DFT results

| Compound | Symmetry | Case | Functional | Average DOS within approximately ±0.4 eV of the Fermi level [states/eV per atom] |
|---|---|---|---|---|
| PtZn7 | Fm-3m | Au substituting for Pt, 1 in 4 | GAM | 0.291 |